First-principles data

Task: estimate the LDA result for the rutile modification of TiO2 ((001)-oriented film under -2% biaxial strain, space group P42/mnm, axes of the ideal rutile cell with a ≤ b, single domain, 0 K, constant strain) (remark: the same calculation in r2SCAN+rVV10 missed its lab check; undoped rutile TiO2 comes out much too soft).
Answer: isotropic average of the static dielectric tensor 171, static dielectric constant εs normal to the film plane 219, static dielectric constant along a 147, static κ along the b axis 147 and static dielectric tensor component εcc 219

Q: What does BEEF-vdW on rev-vdW-DF2 geometries give for an ordered monolayer of the alkene C6H12 (Si-H* + R-CH=CH2 → Si-CH2CH2R*, R = butyl) on H-terminated Si(100)-(2×1) (one H per dimer atom) (coverage 3.38 molecules nm⁻², 2 per surface cell) (remark: this kind of calculation missed its lab check; such changes were mostly too negative)?
A: The coating-induced vacuum level shift without band bending is -0.70 eV.

Task: estimate the HSE06 result for Na on Ti's site in cubic SrTiO3 (Pm-3m).
Answer: highest stable charge state 0.00 e and minimum stable charge state -3 e

Q: What does RPBE on r²SCAN geometries give for Fe_Al in cubic Al1 Ru1 (Pm-3m) (chemical-potential range limited by precipitation of the pure elements or by vacancies forming spontaneously, without other compounds as competing phases) (remark: not checked against measurements)?
A: The Fe impurity formation energy in the Ru-rich limit, referenced to bulk Fe is -0.03 eV and the Fe impurity formation energy in the Al-rich limit, referenced to bulk Fe is 1.24 eV.

Task: estimate the r²SCAN+rVV10//rev-vdW-DF2 result for the reaction Cu(P(CH3)3)(Cp)* → Cu(Cp)* + P(CH3)3* on Al-terminated θ-CuAl2(001) (remark: the same calculation in rev-vdW-DF2 missed its lab check).
Answer: forward activation barrier from the adsorbed reactant 0.39 eV and saddle-point energy with respect to the gaseous reactant -1.39 eV

Task: estimate the r²SCAN result for cubic Al2 Pt1 (Fm-3m) (C1 (fluorite) structure, fully relaxed tensile deformation in the [100] direction).
Answer: deformation energy ΔE at 1% strain in tension 0.5 meV per atom, deformation energy ΔE at 2.5% strain in tension 3.1 meV per atom, deformation energy ΔE at 5% strain in tension 11.9 meV per atom and deformation energy ΔE at 7.5% strain in tension 25.7 meV per atom

Q: What does r²SCAN+rVV10 give for acetylacetone (enol) adsorbed on bare Ta(110) (undissociated, 0.81 molecules/nm²)?
A: The net QTAIM charge of the adsorbate is -1.93 e and the ΔWF on adsorption is -1.06 eV.

Q: What does HSE06 on r²SCAN geometries give for an In atom (bonded to 5 O and 1 H; to 5 O without the defect; 2.34 Å from the defect) at interstitial H (charge -1; as H on metal; nearest metals Ga at 1.7 Å, In at 2.3 Å, Ga at 2.5 Å, Ga at 2.6 Å and Zn at 3.1 Å) in a-InGaZnO4 (cooling rate 270 K/ps) (remark: such values missed their lab check, which had only other elements; a learned potential made the glass; usually not the lowest form at this charge)?
A: The ¹¹⁵In C_Q is -122 MHz.

Task: estimate the HSE06 result for an O vacancy with added S near the interface of amorphous HfO2 on amorphous In3GaZn2O8 (0.1 Å into the amorphous HfO2 from interface 1) (remark: one site in one model; not checked against measurements).
Answer: S binding energy at fixed charge state q = 0 (free-atom reference, positive = bound) 4.74 eV

Task: estimate the r²SCAN+rVV10 on rev-vdW-DF2 geometries result for an ordered monolayer of the amine C6H7N (R-NH2 → RNH2*, R = phenyl) on bare Co(0001) (3.17 molecules per nm², 1 per cell) (remark: not checked against measurements; uncertain by about 0.2 μB).
Answer: ΔM_spin of the FM slab upon adsorption 0.0 μB per molecule

Q: What does ωB97X-D3(BJ) give for gaseous Mo(NtBu)Cl2 (name: (tert-butylimido)dichloromolybdenum)?
A: The net Hirshfeld charge on the Mo atom is 0.60 e, the Hirshfeld charge q(NtBu) is -0.06 e, the charge on each chlorine atom by Hirshfeld partitioning is -0.27 e, the Hirshfeld atomic spin population of molybdenum is 1.92, the Hirshfeld spin on the t-butylimido ligand is -0.11 and the Hirshfeld Nα − Nβ for each Cl atom is 0.09.

Task: estimate the r²SCAN-D4//ωB97X-D3(BJ) result for the dissociation of an isolated SnHI molecule into SnH and I⁻ upon capture of a free electron (remark: not checked against measurements).
Answer: thermodynamic threshold (T = 0 K) -0.27 eV